At the r²SCAN+rVV10 level, the ligand transfer O* + MoF6 → O-MoF5* + F*, which hands F to a top Mg atom (originally bonded to 5 O) on MgO(100) at zero adsorbate coverage (periodic surface cell, 1.41 nm² in area) shows a Bader charge of the reacting Mg atom at the transition state of 1.76 e, a Bader charge of the reacting O atom at the transition state of -1.21 e, a Bader charge of the reacting Mo atom at the transition state of 3.08 e and a Bader charge of the reacting F atom at the transition state of -0.87 e.